Computed values

We ran r2SCAN ΔSCF on r2SCAN+rVV10 geometries on a surface Ti atom (bonded to 5 N, and to O of the adsorbate; 0.1 Å above the adsorbate-free surface's top heavy atom; one of 2 alike) beside intact adsorbed SO2 on clean (100)-oriented TiN surface (surface coverage 0.86 nm⁻²) (remark: its lab check passed, but had no case like this; its calibration, in a metal, may not carry over) and found that its Ti 2p3/2 binding energy (referenced to the Fermi level, calibrated to one measured line) is 455.33 eV.
When a surface Ti atom (bonded to 5 O, and to N of the adsorbate; 0.7 Å below the adsorbate-free surface's top heavy atom) beside intact adsorbed benzotriazole on clean anatase TiO₂(101) (surface coverage 0.86 nm⁻²) is calculated with HSE06 ΔSCF on r2SCAN+rVV10 geometries (remark: its lab check passed, but had no case like this; its calibration, in a metal, may not carry over; less sure, as electrons probably drifted into a level that the hole pulls down; less sure for a transition metal in a compound), the BE(Ti 2p3/2) relative to E_vac of the surface prior to adsorption (single-line experimental calibration) is 463.67 eV.
We ran r2SCAN ΔSCF on r2SCAN+rVV10 geometries on a surface Ti atom (bonded to 9 Ti, and to F, O and 2 C of the adsorbate; 0.1 Å above the adsorbate-free surface's top heavy atom) beside reacted hexafluoroacetylacetone (enol) (split into C5HF4O2 (on Ti), 2 × F (on Ti) and H (on Ti)) on bare Ti(0001) slab (surface coverage 0.84 nm⁻²) (remark: its lab check passed, but had no case like this; other products may be lower) and found that its Ti 2p3/2 binding energy (referenced to the Fermi level, calibrated to one measured line) is 454.01 eV, its Ti 2p3/2 BE shift from the substrate signal is 0.29 eV, its Ti 2p3/2 BE shift from the substrate line (initial-state part only) is 0.47 eV and its ΔBE_final(Ti 2p3/2) vs. substrate peak is -0.18 eV.
When a Ti atom (bonded to 3 N at 2.00 to 2.18 Å, 3 O at 2.17 to 2.66 Å and 1 F at 2.41 Å; bonded to the added F; in the electrode's outer plane that the polarization points towards) at interstitial F (1.6 Å into the electrode from the electrode's outer plane that the polarization points towards) in a stack of orthorhombic-phase Hf₀.₅Zr₀.₅O₂ with TiN(111) top and bottom electrodes and 5.6 O atoms added per nm² is calculated with PBEsol ΔSCF on r2SCAN geometries (remark: atoms' shifts narrowly missed their lab check; one small model of the interface; the oxide has a head-to-head domain wall; includes a wider rearrangement of the stack; atoms move off their sites; the defect has rebonded away from its first site), the Ti 2p3/2 BE (vs. EF, calibrated to one measured line) is 455.55 eV, the shift in the titanium 2p binding energy from its average in the interior of the electrode in the structure without the defect is -0.04 eV, the initial-state (IS) core-level shift ΔEIS of Ti 2p, with the mean binding energy inside the electrode of the defect-free system taken as zero is 0.19 eV and the final-state contribution to the Ti 2p core-level shift relative to the mean line inside the electrode without the defect is -0.23 eV.
When a surface Ti atom (bonded to 6 Si, and to C of the adsorbate; 0.1 Å below the adsorbate-free surface's top heavy atom; one of 2 alike) beside reacted CF (split into C (on Si and Ti) and F (on Ti)) on pristine (001) facet of C54-type TiSi₂ (surface coverage 0.64 nm⁻²) is calculated with RPBE ΔSCF on r2SCAN+rVV10 geometries (remark: its lab check passed, but had no case like this; the thin slab distorts; the surface is metastable, as it has a lower form; its calibration, in a metal, may not carry over; other products may be lower), the Ti 2p3/2 binding energy (referenced to the Fermi level, calibrated to one measured line) is 453.84 eV.